{"formula": "HfO2:Al (Pca2₁, 6.25% cation-site substitution, 1.56% of O sites vacant for charge balance)", "case": "(111)-oriented film, ε = 0% (biaxial), one Hf30Al2O63 special quasirandom structure, monodomain, x1 along the long cell axis, x3 along P referenced to fluorite", "xc": "r²SCAN+rVV10", "piezoelectric tensor component e33 at fixed internal coordinates [C/m2]": 0.55, "e33 (internal-strain contribution) [C/m2]": -2.10, "clamped-ion elastic modulus C33 [GPa]": 462}
{"formula": "wurtzite ZnO with Ca on 8.33% of the cation sites", "case": "(0001) film at -2% biaxial strain, one quasi-random Zn44Ca4O48 cell, single domain", "xc": "r²SCAN+rVV10", "piezoelectric tensor component e33 at fixed internal coordinates [C/m2]": -0.69, "e33 (internal-strain contribution) [C/m2]": 1.86, "clamped-ion elastic modulus C33 [GPa]": 321}
{"formula": "Hf0.5Zr0.5O2:Be (Pca2₁, 3.12% cation-site substitution, 1.56% of O sites vacant for charge balance)", "case": "fully relaxed (zero stress), one Zr16Hf15BeO63 SQS realization, single ferroelectric domain, Voigt axes 1 ∥ long lattice vector and 3 ∥ P counted from fluorite", "xc": "r²SCAN+rVV10", "piezoelectric tensor component e33 at fixed internal coordinates [C/m2]": 0.59, "e33 (internal-strain contribution) [C/m2]": -1.96, "clamped-ion elastic modulus C33 [GPa]": 430}
{"formula": "wurtzite AlN doped with 25% B on the cation sites", "case": "zero stress, one Al36B12N48 special quasirandom structure (SQS), single-domain", "xc": "r²SCAN+rVV10", "piezoelectric tensor component e33 at fixed internal coordinates [C/m2]": -0.50, "e33 (internal-strain contribution) [C/m2]": 1.55, "clamped-ion elastic modulus C33 [GPa]": 520}
{"formula": "wurtzite AlN alloyed with B and Y at 8.33% and 8.33% of the cation sites, respectively", "case": "zero stress, one Al40B4Y4N48 special quasirandom structure (SQS), single-domain", "xc": "r²SCAN+rVV10", "piezoelectric tensor component e33 at fixed internal coordinates [C/m2]": -0.47, "e33 (internal-strain contribution) [C/m2]": 2.18, "clamped-ion elastic modulus C33 [GPa]": 454}
{"formula": "polar orthorhombic (Pca21) Hf0.5Zr0.5O2 with Sc on 12.5% of the cation sites and compensating vacancies on 3.12% of the O sites", "case": "(111) film at +2% biaxial strain, one quasi-random Hf14Zr14Sc4O62 cell, single domain, axis 1 the long one and 3 along the polarization as counted from fluorite", "xc": "r²SCAN+rVV10", "remark": "the polar phase is strongly distorted; functionals disagree widely", "piezoelectric tensor component e33 at fixed internal coordinates [C/m2]": 0.45, "e33 (internal-strain contribution) [C/m2]": -0.68}
{"formula": "Hf0.5Zr0.5O2:Al (Pca2₁, 12.5% cation-site substitution, 3.12% of O sites vacant for charge balance)", "case": "fully relaxed (zero stress), one Hf14Zr14Al4O62 SQS realization, single ferroelectric domain, Voigt axes 1 ∥ long lattice vector and 3 ∥ P counted from fluorite", "xc": "r²SCAN+rVV10", "remark": "the polar phase is strongly distorted; a more distorted form of the stress-free polar phase is lower; linear only in small strains", "piezoelectric tensor component e33 at fixed internal coordinates [C/m2]": 0.49, "e33 (internal-strain contribution) [C/m2]": -3.55, "clamped-ion elastic modulus C33 [GPa]": 446}
{"formula": "ZrO2 (polar orthorhombic, Pca2_1) with Sc on 6.25% of cation sites and O-site vacancies of which 1.56% of O sites are compensating and 3.12% uncompensated", "case": "fully relaxed (zero stress), one Zr30Sc2O61 SQS realization, single ferroelectric domain, Voigt axes 1 ∥ long lattice vector and 3 ∥ P counted from fluorite", "xc": "r²SCAN+rVV10", "piezoelectric tensor component e33 at fixed internal coordinates [C/m2]": 0.61, "e33 (internal-strain contribution) [C/m2]": -2.51, "clamped-ion elastic modulus C33 [GPa]": 407}
{"formula": "wurtzite Al0.67Sc0.33N doped with 16.7% Y on the cation sites", "case": "(0001) film, -3% epitaxial strain, one Al24Sc16Y8N48 SQS supercell, single-domain state", "xc": "r²SCAN+rVV10", "piezoelectric tensor component e33 at fixed internal coordinates [C/m2]": -0.67, "e33 (internal-strain contribution) [C/m2]": 2.69, "clamped-ion elastic modulus C33 [GPa]": 351}
{"formula": "Hf0.5Zr0.5O2:Y (Pca2₁, 12.5% cation-site substitution, 3.12% of O sites vacant for charge balance)", "case": "(111)-oriented film, ε = -2% (biaxial), one Hf14Zr14Y4O62 special quasirandom structure, monodomain, x1 along the long cell axis, x3 along P referenced to fluorite", "xc": "r²SCAN+rVV10", "piezoelectric tensor component e33 at fixed internal coordinates [C/m2]": 0.50, "e33 (internal-strain contribution) [C/m2]": -1.58, "clamped-ion elastic modulus C33 [GPa]": 445}
{"formula": "ZrO2:Ca (Pca2₁, 3.12% cation-site substitution, 1.56% of O sites vacant for charge balance)", "case": "(111)-oriented film, ε = +1% (biaxial), one Zr31CaO63 special quasirandom structure, monodomain, x1 along the long cell axis, x3 along P referenced to fluorite", "xc": "r²SCAN+rVV10", "piezoelectric tensor component e33 at fixed internal coordinates [C/m2]": 0.61, "e33 (internal-strain contribution) [C/m2]": -1.95, "clamped-ion elastic modulus C33 [GPa]": 407}
{"formula": "vacancy-compensated Ca-doped wurtzite GaN (Ca on 6.25% of cation sites, vacancies on 2.08% of N sites)", "case": "zero stress, one Ga45Ca3N47 special quasirandom structure (SQS), single-domain", "xc": "r²SCAN+rVV10", "piezoelectric tensor component e33 at fixed internal coordinates [C/m2]": -0.77, "e33 (internal-strain contribution) [C/m2]": 1.85, "clamped-ion elastic modulus C33 [GPa]": 419}
{"formula": "wurtzite AlN with In on 33.3% of the cation sites", "case": "(0001) film at 0% biaxial strain, one quasi-random Al32In16N48 cell, single domain", "xc": "r²SCAN+rVV10", "piezoelectric tensor component e33 at fixed internal coordinates [C/m2]": -0.59, "e33 (internal-strain contribution) [C/m2]": 1.90, "clamped-ion elastic modulus C33 [GPa]": 422}
{"formula": "wurtzite GaN with Y on 8.33% of the cation sites", "case": "(0001) film at -2% biaxial strain, one quasi-random Ga44Y4N48 cell, single domain", "xc": "r²SCAN+rVV10", "piezoelectric tensor component e33 at fixed internal coordinates [C/m2]": -0.95, "e33 (internal-strain contribution) [C/m2]": 1.73, "clamped-ion elastic modulus C33 [GPa]": 454}
{"formula": "Al0.83Sc0.17N (wurtzite), O content 6.25% of anion sites, compensating cation vacancies 2.08% of cation sites", "case": "zero stress, one Al39Sc8N45O3 special quasirandom structure (SQS), single-domain", "xc": "r²SCAN+rVV10", "piezoelectric tensor component e33 at fixed internal coordinates [C/m2]": -0.47, "e33 (internal-strain contribution) [C/m2]": 2.66, "clamped-ion elastic modulus C33 [GPa]": 406}
{"formula": "polar orthorhombic (Pca21) HfO2 with Ta on 6.25% of the cation sites and N on 3.12% of the anion sites", "case": "stress-free, one quasi-random Hf30Ta2O62N2 cell, single domain, axis 1 the long one and 3 along the polarization as counted from fluorite", "xc": "r²SCAN+rVV10", "piezoelectric tensor component e33 at fixed internal coordinates [C/m2]": 0.62, "e33 (internal-strain contribution) [C/m2]": -1.98, "clamped-ion elastic modulus C33 [GPa]": 462}
{"formula": "polar orthorhombic (Pca21) HfO2 with Ba on 6.25% of the cation sites and Mo on 6.25% of the cation sites", "case": "fully relaxed (zero stress), one Hf28Ba2Mo2O64 SQS realization, single ferroelectric domain, Voigt axes 1 ∥ long lattice vector and 3 ∥ P counted from fluorite", "xc": "r²SCAN+rVV10", "piezoelectric tensor component e33 at fixed internal coordinates [C/m2]": 0.61, "e33 (internal-strain contribution) [C/m2]": -2.94, "clamped-ion elastic modulus C33 [GPa]": 437}
{"formula": "wurtzite AlN doped with 33.3% Lu on the cation sites", "case": "(0001) film, -3% epitaxial strain, one Al32Lu16N48 SQS supercell, single-domain state", "xc": "r²SCAN+rVV10", "piezoelectric tensor component e33 at fixed internal coordinates [C/m2]": -0.67, "e33 (internal-strain contribution) [C/m2]": 1.98, "clamped-ion elastic modulus C33 [GPa]": 407}
{"formula": "polar orthorhombic (Pca21) Hf0.5Zr0.5O2 with Ca on 3.12% of the cation sites and compensating vacancies on 1.56% of the O sites", "case": "(111) film at -3% biaxial strain, one quasi-random Zr16Hf15CaO63 cell, single domain, axis 1 the long one and 3 along the polarization as counted from fluorite", "xc": "r²SCAN+rVV10", "piezoelectric tensor component e33 at fixed internal coordinates [C/m2]": 0.60, "e33 (internal-strain contribution) [C/m2]": -3.04, "clamped-ion elastic modulus C33 [GPa]": 466}
{"formula": "polar orthorhombic (Pca21) Hf0.5Zr0.5O2 with Ga on 9.38% of the cation sites and V on 9.38% of the cation sites", "case": "fully relaxed (zero stress), one Hf13Zr13Ga3V3O64 SQS realization, single ferroelectric domain, Voigt axes 1 ∥ long lattice vector and 3 ∥ P counted from fluorite", "xc": "r²SCAN+rVV10", "piezoelectric tensor component e33 at fixed internal coordinates [C/m2]": 0.51, "e33 (internal-strain contribution) [C/m2]": -1.94, "clamped-ion elastic modulus C33 [GPa]": 443}
{"formula": "polar orthorhombic (Pca21) HfO2 with Ti on 6.25% of the cation sites", "case": "(111) film at +2% biaxial strain, one quasi-random Hf30Ti2O64 cell, single domain, axis 1 the long one and 3 along the polarization as counted from fluorite", "xc": "r²SCAN+rVV10", "piezoelectric tensor component e33 at fixed internal coordinates [C/m2]": 0.61, "e33 (internal-strain contribution) [C/m2]": -2.51, "clamped-ion elastic modulus C33 [GPa]": 442}
{"formula": "wurtzite Al0.75Sc0.25N with B on 8.33% of the cation sites", "case": "stress-free, one quasi-random Al32Sc12B4N48 cell, single domain", "xc": "r²SCAN+rVV10", "piezoelectric tensor component e33 at fixed internal coordinates [C/m2]": -0.53, "e33 (internal-strain contribution) [C/m2]": 2.78, "clamped-ion elastic modulus C33 [GPa]": 414}
{"formula": "HfO2 (polar orthorhombic, Pca2_1) with Y on 6.25% of cation sites and O-site vacancies of which 1.56% of O sites are compensating and 1.56% uncompensated", "case": "fully relaxed (zero stress), one Hf30Y2O62 SQS realization, single ferroelectric domain, Voigt axes 1 ∥ long lattice vector and 3 ∥ P counted from fluorite", "xc": "r²SCAN+rVV10", "piezoelectric tensor component e33 at fixed internal coordinates [C/m2]": 0.57, "e33 (internal-strain contribution) [C/m2]": -1.99, "clamped-ion elastic modulus C33 [GPa]": 437}
{"formula": "wurtzite GaN alloyed with Zn and Ti at 16.7% and 16.7% of the cation sites, respectively", "case": "zero stress, one Ga32Zn8Ti8N48 special quasirandom structure (SQS), single-domain", "xc": "r²SCAN+rVV10", "piezoelectric tensor component e33 at fixed internal coordinates [C/m2]": -1.03, "e33 (internal-strain contribution) [C/m2]": 2.00, "clamped-ion elastic modulus C33 [GPa]": 417}
{"formula": "wurtzite Al0.75Sc0.25N with La on 16.7% of the cation sites", "case": "(0001) film at +1% biaxial strain, one quasi-random Al28Sc12La8N48 cell, single domain", "xc": "r²SCAN+rVV10", "piezoelectric tensor component e33 at fixed internal coordinates [C/m2]": -0.59, "e33 (internal-strain contribution) [C/m2]": 2.84, "clamped-ion elastic modulus C33 [GPa]": 324}
{"formula": "ZrO2:Sr (Pca2₁, 3.12% cation-site substitution, 1.56% of O sites vacant for charge balance)", "case": "(111)-oriented film, ε = +3% (biaxial), one Zr31SrO63 special quasirandom structure, monodomain, x1 along the long cell axis, x3 along P referenced to fluorite", "xc": "r²SCAN+rVV10", "piezoelectric tensor component e33 at fixed internal coordinates [C/m2]": 0.56, "e33 (internal-strain contribution) [C/m2]": -2.10, "clamped-ion elastic modulus C33 [GPa]": 401}
{"formula": "yttrium- and titanium-doped Pca2_1 ZrO2 with the two dopants on 6.25% and 3.12% of the cation sites respectively and 1.56% of the O sites vacant for charge compensation", "case": "fully relaxed (zero stress), one Zr29Y2TiO63 SQS realization, single ferroelectric domain, Voigt axes 1 ∥ long lattice vector and 3 ∥ P counted from fluorite", "xc": "r²SCAN+rVV10", "remark": "functionals disagree widely", "piezoelectric tensor component e33 at fixed internal coordinates [C/m2]": 0.60, "e33 (internal-strain contribution) [C/m2]": -2.06}
{"formula": "Ce-doped polar orthorhombic HfO2 (Pca2₁) with Ce on 12.5% of cation sites", "case": "(001)-oriented film, ε = 0% (biaxial), one Hf28Ce4O64 special quasirandom structure, monodomain, x1 along the long cell axis, x3 along P referenced to fluorite", "xc": "r²SCAN+rVV10", "piezoelectric tensor component e33 at fixed internal coordinates [C/m2]": 0.62, "e33 (internal-strain contribution) [C/m2]": -2.18, "clamped-ion elastic modulus C33 [GPa]": 436}
{"formula": "HfO2:Sc (Pca2₁, 12.5% cation-site substitution, 3.12% of O sites vacant for charge balance)", "case": "(111)-oriented film, ε = -2% (biaxial), one Hf28Sc4O62 special quasirandom structure, monodomain, x1 along the long cell axis, x3 along P referenced to fluorite", "xc": "r²SCAN+rVV10", "piezoelectric tensor component e33 at fixed internal coordinates [C/m2]": 0.52, "e33 (internal-strain contribution) [C/m2]": -1.47, "clamped-ion elastic modulus C33 [GPa]": 468}
{"formula": "wurtzite AlN alloyed with Sr and Zr at 25% and 25% of the cation sites, respectively", "case": "zero stress, one Al24Sr12Zr12N48 special quasirandom structure (SQS), single-domain", "xc": "r²SCAN+rVV10", "piezoelectric tensor component e33 at fixed internal coordinates [C/m2]": -0.51, "e33 (internal-strain contribution) [C/m2]": 2.50, "clamped-ion elastic modulus C33 [GPa]": 310}
{"formula": "Hf0.5Zr0.5O2 (polar orthorhombic, Pca2_1) with Al on 6.25% of cation sites and O-site vacancies of which 1.56% of O sites are compensating and 3.12% uncompensated", "case": "fully relaxed (zero stress), one Hf15Zr15Al2O61 SQS realization, single ferroelectric domain, Voigt axes 1 ∥ long lattice vector and 3 ∥ P counted from fluorite", "xc": "r²SCAN+rVV10", "piezoelectric tensor component e33 at fixed internal coordinates [C/m2]": 0.58, "e33 (internal-strain contribution) [C/m2]": -2.13, "clamped-ion elastic modulus C33 [GPa]": 431}
{"formula": "B4 GaN with 8.33% As occupancy of the anion site", "case": "Ga48N44As4 periodic cell, no epitaxial constraint, relaxed lattice, free of domain walls", "xc": "r²SCAN+rVV10", "piezoelectric tensor component e33 at fixed internal coordinates [C/m2]": -0.84, "e33 (internal-strain contribution) [C/m2]": 1.60, "clamped-ion elastic modulus C33 [GPa]": 427}